| formula | space group | case | functional | remark | result |
|---|---|---|---|---|---|
| Y3InC | Pm-3m | r2SCAN structure | r2SCAN + spin-orbit coupling + Boltzmann transport with a constant mean free path | the same calculation in r2SCAN missed its lab check; its Fermi surface is small, so slight doping could change this greatly | 1/(e·abs(mean R_H)) at 295 K 0.0292 ×10²² cm⁻³; Hall mobility μ_H at 295 K per nanometer of mean free path 7.20 cm²/Vs |
| decomposition of surface-bound CCHCHC to 2 surface-bound CHC fragments on the Ru(10-11) facet | - | - | RPBE//rev-vdW-DF2 | - | E_TS − E_IS, with the adsorbed reactant as initial state 1.53 eV |
| SiClN(C(CH3)(NCH3))(CH3) adsorbed on Si-terminated IrSi(011) (axes b < a < c) | - | - | r2SCAN+rVV10//rev-vdW-DF2 | the same calculation in rev-vdW-DF2 missed its lab check | formation energy with gas-phase CH4, NH3, SiH4, HCl and H2 molecules as reference 0.23 eV |
| InGaZnO4 with an amorphous structure | - | O atom (bonded to 2 In, 1 Ga and 1 Zn; 2.91 Å from the defect) at an O vacancy (charge 0; the missing O was bonded to 1 In and 3 Zn; nearest metals Zn at 1.7 Å, Zn at 1.9 Å, In at 2.0 Å, Zn at 2.5 Å and Ga at 3.5 Å) | HSE06 on r2SCAN geometries | such values missed their lab check; a learned potential made the glass; it may ionize in a larger cell | ¹⁷O NMR quadrupolar coupling parameter C_Q -3.67 MHz |
| magnesia | - | Mg vacancy, charge +1, spin 3/2, about C2v symmetry, nucleus: O with 5 Mg at 2.12 to 2.23 Å, 2.97 Å from the atom with the most spin | r2SCAN on HSE06 geometries | HSE06, which gave the structure, may spread the hole too far; in a test radical the isotropic part was over 25% off the all-electron value | isotropic part of the ¹⁷O hyperfine tensor -24.6 MHz; b(¹⁷O) in A∥ = a + 2b -27.5 MHz |
| a 3-layer stack of MoSi2N4 in AbBcBbA CaAbAaC AcCbCcA stacking | - | sites lettered from the bottom, anions in capitals | r2SCAN+rVV10 | not checked against measurements | average electrostatic potential at the atoms of layer 2 relative to those of layer 1 (layers numbered from the bottom) -120.8 mV; charge transfer (CT) in electrons from lower layer 1 to upper layer 2 2.62 ×10¹² cm⁻²; average electrostatic potential at the atoms of layer 3 relative to those of layer 2 (layers numbered from the bottom) -5.4 mV; charge transfer (CT) in electrons from lower layer 2 to upper layer 3 0.00 ×10¹² cm⁻² |
| intermediate in the aqueous cleavage of the Sn-O bond of Sn(CH3)(OH)2-OSn(OH)2CH3 (a cluster model of a tin-oxo resist) by H2SO4 | - | 3 further explicit waters, etchant at 1 mol/L, its parts already together, a path on which the metal first binds the new group; at this point: with the bond whole and a new group other than water on the metal | ωB97M-V/SMD//B3LYP-D4 | - | Wiberg bond index of the Sn–O bond to the leaving group 0.40; IAO charge on the central Sn atom 1.83 e; IAO partial charge of the leaving oxygen atom -0.84 e |
| SiMe3Cl adsorbed on amorphous Al2O3 with 7.2 OH per nm² | - | coverage 0.90 per nm², reacted: split into SiC3H9 (on O) and Cl (unbound), 1 Si-Cl bond opened | ωB97M-V//r2SCAN+rVV10 | not checked against measurements; one small patch, and a learned potential made the glass; the surface is metastable, as it has a lower form; other products may be lower | reactive adsorption energy from the gas (negative if exothermic) -1.64 eV |
| CH3CH2CHCH2 adsorbed on Rh(211) | - | - | detailed balance with unit sticking on optB88-vdW//rev-vdW-DF2 | the same calculation in rev-vdW-DF2 missed its lab check on binding energies | log10(k_des/s⁻¹) at 200 °C -0.7; log10(k_des/s⁻¹) at 300 °C 2.5; log10(k_des/s⁻¹) at 400 °C 4.7 |
| isolated Se atom on suspended pristine monolayer h-BN | - | - | HSE06-D3(BJ) on r2SCAN+rVV10 geometries | r2SCAN+rVV10 missed the one such barrier measured; bonds of the sheet break open; the atom probably desorbs more easily than it passes; partly strain, at r2SCAN+rVV10's lattice constant | energy barrier for passing through the sheet from the landing site 8.10 eV |
| clean p(2×2)-reconstructed Si(100) surface with asymmetric dimers | - | band of the rock of CH3 bonded to N (mixed with the rock of CH3 bonded to C; the lower in wavenumber of 2 such; 7 modes per cell) at the reacting site after the step Hf(NEtMe)4 → Hf(NEtMe)3* + NEtMe*, 1.2 nm² supercell | DFT (PBEsol) | not checked against measurements; the product may have lower forms; rough, from few k-points | absolute IR intensity A per cell (E ∥ surface, both directions summed) 210 km/mol |
| WC | P-6m2 | free-standing 0.87 nm diameter [0001] nanowire, 16 atoms per repeat, as W8C8 | PBEsol on rescaled r2SCAN geometries | not checked against measurements | excess energy with respect to bulk at 0 K 1.152 eV per atom; energy relative to bulk, normalised to the nominal surface area (T = 0 K) 3.86 J m⁻² |
| non-crystalline Si3N4 with 4.3 surface NH2 and 4.3 surface NH per square nanometer | - | reaction MoO2Br2 → MoO2Br2* (in which the surface's Si-N bond parts), 1.16 nm² surface unit cell | r2SCAN+rVV10 | not checked against measurements; its edge-sharing tetrahedra may be unusually reactive; one patch of a glass that a learned potential made; the slab has a lower form | reaction energy from the separated reactants to the adsorbed products, with the surface annealed -1.52 eV |
| V_O defect in amorphous In-Ga oxide, In/Ga = 3/1 | - | 180-atom supercell, sample 6 | HSE06 (relaxed in HSE06) | a learned potential made the glass; not checked against measurements; the RPA puts such levels lower in energy | trap depth below E_C of the (+2/0) level, with the energetically preferred site taken for each charge -0.33 eV |
| gaseous SiH3(vinyl) | - | name: vinylsilane | ωB97X-D3(BJ) | - | zero-point vibrational energy 1.839 eV |
| strontium–thallium neutral-atom pair in isolation | - | energetically most favorable electronic state identified | scalar-relativistic r2SCAN | - | energy of the next electron configuration found above the lowest at 0.35 Å separation 0.36 eV; energy of the next electron configuration found above the lowest at 0.4 Å separation 0.29 eV; energy of the next electron configuration found above the lowest at 0.6 Å separation 0.10 eV; energy of the next electron configuration found above the lowest at 0.7 Å separation 0.08 eV; energy of the next electron configuration found above the lowest at 0.8 Å separation 0.59 eV; energy of the next electron configuration found above the lowest at 0.9 Å separation 0.69 eV |
| Sr-doped monoclinic ZrO2 (P21/c) with Sr on 3.12% of cation sites and charge-compensating vacancies on 1.56% of O sites | - | on a (001) polar-phase template at -1% epitaxial strain, in its own energetically favored orientation, one Zr31SrO63 quasirandom configuration | DFT (PBEsol) | not checked against measurements | shortest axis of the pseudocubic unit cell 5.005 angstrom; intermediate edge length of the pseudocubic cell 5.214 angstrom; longest pseudocubic lattice constant 5.339 angstrom |
| Al(CH3)3* fragmentation step giving Al(CH3)2* + CH3* on an Co(0001) slab | - | - | harmonic transition-state theory on r2SCAN+rVV10//rev-vdW-DF2 | the same calculation in rev-vdW-DF2 missed its lab check on barriers; it probably has a faster way to split; no saddle, as the path falls straight to the products; a reactant or product has no intact minimum | log10 of the site-normalized backward rate constant in s⁻¹ at unit coverages, 300 °C 8.5 |
| hexagonal AlSrSi | P-6m2, No. 187 | r²SCAN geometry | HSE06 + Boltzmann transport with a constant mean free path | the same calculation in r2SCAN missed its lab check; the mean Hall coefficient's sign depends on the scattering that is assumed | ordinary R_H at 295 K (H ∥ a, low-field limit, negative if electron-like) 0.242 ×10⁻¹⁰ m³/C; 295 K low-field ordinary Hall coefficient (B along c, electrons negative, holes positive) -2.76 ×10⁻¹⁰ m³/C; ordinary ⟨R_H⟩ (295 K, B → 0, orientation average) -0.757 ×10⁻¹⁰ m³/C |
| dissociative electron ionisation of isolated GeCl(OH)2 (products: GeCl(OH), OH⁺, 2 e⁻) | - | - | CCSD(T)//ωB97X-D3(BJ) | not checked against measurements | minimum energy thermochemically required for the reaction at 0 K 15.03 eV |
| beta-gallium(III) oxide | C2/m, No. 12 | Cr atom occupying a Ga lattice site, Ga site with 6 O ligands, mean bond length 2.00 Å, net spin moment 1 μB when the charge is +2 and 2 μB when it is +1, metastable geometry at charge +2 | DFT (r2SCAN) | may be a broken-symmetry spin state; the carrier changes its orbital on the way; one charge would lose its carrier to a band; from an extrapolated curve; such barriers missed their lab check, and real ones can be far lower | classical activation energy for electron capture at charge +2, from the CC diagram 1.71 eV |
| α-cristobalite SiO2(101) surface with 4.9 single silanol groups per nm² | - | C atom (bonded to 3 H and C; 2.3 Å above the adsorbate-free surface's top heavy atom) of intact adsorbed GaEt3, θ = 0.61 nm⁻² | r2SCAN on r2SCAN+rVV10 geometries | - | C Bader charge (ground state) 0.00 e; final-state partial charge on C from Bader analysis, including the charge of the core hole -1.07 e; increase in the adsorbate's Bader electron population with the core hole (an overestimate of the charge transfer) 0.05 |
| amorphous HfO2 with 6.7 OH per nm² | - | surface Hf atom (bonded to 6 O, and to N of the adsorbate; 3.3 Å below the adsorbate-free surface's top heavy atom) beside intact adsorbed N2O, coverage 0.84 per nm² | HSE06 ΔSCF on r2SCAN+rVV10 geometries | its lab check passed, but had no case like this; one small patch, and a learned potential made the glass; less sure for a transition metal in a compound | Hf 4f7/2 CLS relative to the substrate component 0.35 eV |
| cubic potassium metal | Fm-3m, No. 225 | r²SCAN geometry | HSE06 + Boltzmann transport with a constant mean free path | the same calculation in r2SCAN missed its lab check | 1/(e·abs(mean R_H)) at 295 K 1.30 ×10²² cm⁻³; Hall mobility μ_H at 295 K per nanometer of mean free path 2.09 cm²/Vs |